Relaxed structures from a DFT study of these cases:
- a layer of atomic O on the Al-terminated Al3Ti(110) surface; 5.7 O atoms/nm²
- subsurface interstitial O under the Al-terminated Al3Ti(110) surface
- inward diffusion of O at the Al-terminated Al3Ti(110) surface
- outward diffusion of O at the Al-terminated Al3Ti(110) surface
- the transition state for diffusion of O into the Al-terminated Al3Ti(110) surface

They can include metastable forms, forms that only their symmetry keeps from distorting, and reference structures, such as a clean host or a free molecule. Many lattices were held, and may come from another functional. Learned potentials proposed many of the starting structures, and made any amorphous part.

A slab (42 Al, 4 O and 12 Ti atoms), relaxed in rev-vdW-DF2 with the first 18 atoms held:
58
Lattice="9.1961 0 0 -4.0263 7.6053 0 0 0 24.3" pbc="T T F"
Al 4.598 0 5.5
Al 6.992 1.268 5.5
Al 0.191 2.535 5.5
Al 2.585 3.803 5.5
Al 4.979 5.07 5.5
Al -1.823 6.338 5.5
Ti 0 0 6.854
Al 2.394 1.268 6.854
Ti 4.789 2.535 6.854
Al -2.013 3.803 6.854
Ti 0.381 5.07 6.854
Al 2.776 6.338 6.854
Al 4.598 0 8.209
Al 6.992 1.268 8.209
Al 0.191 2.535 8.209
Al 2.585 3.803 8.209
Al 4.979 5.07 8.209
Al -1.823 6.338 8.209
Al 5.156 7.596 9.545
Ti 2.432 1.252 9.643
Al 4.777 2.535 9.566
Ti 7.143 3.765 9.578
Al 0.436 4.97 9.586
Ti 2.748 6.332 9.662
Al 7.037 1.282 10.943
Al 0.294 2.419 10.943
Al 4.944 5.099 10.929
Al 4.654 0.073 10.96
Al 2.599 3.799 10.968
O -1.084 4.972 10.992
Al -1.922 6.606 10.98
Ti 4.874 2.586 12.257
Al -1.899 3.717 12.32
Ti 0.488 5.113 12.35
Ti -3.986 7.598 12.274
Al 2.467 1.315 12.424
Al 2.841 6.36 12.365
Al 5.056 5.101 13.641
Al 4.645 0.04 13.695
Al 7.056 1.254 13.678
Al 0.257 2.551 13.661
Al 2.66 3.832 13.699
Al -1.805 6.439 13.761
Ti -1.93 3.845 15.004
Al 0.036 0.034 15.127
Al 4.863 2.609 15.087
Al 0.426 5.112 15.109
Ti 2.787 6.395 15.138
Ti 2.443 1.339 15.285
Al 4.635 0.035 16.347
Al 7.101 1.417 16.328
Al 0.138 2.589 16.326
Al 5.034 5.109 16.31
Al 2.726 3.985 16.383
Al -1.852 6.194 16.411
O 1.801 2.578 16.948
O 2.242 7.603 16.987
O -0.982 7.589 17.072
